Computed values

Calculations on a free-standing 2D crystal of YVS6 [Pm, No. 6] (thickness 1 layer) with PET-OMat-S (machine-learned potential) (remark: doubtful: it includes the strain energy of another functional's geometry) yield a formation energy of -0.83 eV/atom. With DFT (PBE), we obtain for a neutral vacant Si site (Va(Si)) in Si4GeC3 [P-43m, No. 215] (supercell size: 32 atoms, reference: pure elements) (remark: doubtful) a formation energy of 1.34 eV. With BLYP+D3(BJ), we obtain for a neutral P-on-Zn antisite in chalcopyrite ZnSiP2 [I-42d] (32-atom cell, from the pure elements) (remark: doubtful) a formation energy of 3.28 eV. Calculations on the (10-11) surface of rhombohedral Sb [R-3m, No. 166] (14.4-Å-thick slab) with DFT (PBE) yield a mean distance to the nearest neighbour of 2.963 Å, a distance between the film's outermost nuclei of 12.69 Å and a shortest distance between two atoms of 2.959 Å. With PBEsol+D3(BJ), we obtain for the (100) surface of CaZnBiF [P4/nmm, No. 129] (8.4-Å-thick slab) (remark: doubtful: it includes the strain energy of another functional's geometry) a surface energy of 0.77 J/m2. With SevenNet-0 (machine-learned potential), we obtain for the (11-20) surface of Zn2AsBr [R3m, No. 160] (6.1-Å-thick slab) a surface energy of 0.16 J/m2. Calculations on a sheet of In2SeS [P3m1] (2 layers) with TPSS yield an electron affinity of 4.46 eV. Calculations on the (010) surface of Ga2AlP2As [Cm, No. 8] (3.9-Å-thick slab) with DFT (PBEsol) yield an ionization energy of 5.60 eV. With DFT (PBEsol), we obtain for the (110) surface of TiW6 [C2/m, No. 12] (4.3-Å-thick slab) a mean distance to the nearest neighbour of 2.490 Å, a distance between the film's outermost nuclei of 3.140 Å and a shortest distance between two atoms of 2.444 Å. Calculations on Al4PSb3 [Amm2] with DFT (PBEsol) yield an elastic Debye temperature of 315.2 K. With PBE+D3(BJ), we obtain for Ge substituting for Ga (Ge(Ga)) (site 2 of 4) in ordered GaSe0.25S0.75 [P3m1, No. 156] (1 out of 16) (remark: doubtful: the moment doesn't fit the electron count, so bands are partly filled on this k-mesh) a net spin moment of the cell of 0.556 μB and a largest spin moment on one atom of 0.076 μB. With r2SCAN+D3(BJ), we obtain for vanadium substituting for Mo in W2MoN3 [Cm, No. 8] (1 out of 6) a substitution energy of -2.20 eV.